Computed values

Ba3MgZn2B3O9F3 [R3]; LDA+U; theoretical electronic band gap 4.06 eV
CoPtSi4 [#166]; SevenNet-l3i5 (machine-learned potential); G_Hill 29.76 GPa; Young's modulus (Voigt–Reuss–Hill average) 83.83 GPa; stiffness matrix element C11 192.5 GPa; stiffness matrix element C12 123.3 GPa; stiffness matrix element C13 134.7 GPa; stiffness matrix element C33 210.8 GPa
InTl (11-20) surface [#166], 5.2 Å slab; r²SCAN (remark: doubtful: it includes the strain energy of another functional's geometry); surface formation energy 0.41 J m-2
Al4P3Sb [#25]; PBE; formation energy from the elements -0.47 eV/atom
germanium phosphide [#12], ultrathin sheet, 2-layer stack; MACE-MPA-0+D3(BJ) (machine-learned potential); cleavage energy 0.58 J m-2
MoTe4W, Bi incorporated on the Mo sublattice in a sheet, sublattice concentration 1/6; r2SCAN+rVV10 (remark: doubtful: it includes the strain energy of another functional's geometry); energy of substitution 2.95 eV
MoW (100) surface [#65], 7.9 Å slab; SevenNet-0 (machine-learned potential); surface formation energy 4.49 J m-2
gallium selenide, Si incorporated on the Ga sublattice in a sheet, sublattice concentration 1/18; MACE-MPA-0 (machine-learned potential); energy of substitution 0.84 eV